First-principles data

r²SCAN+rVV10 predicts that the (111) surface of BiScO3 [C2/c] has a surface energy per unit area of 0.96 J/m^2.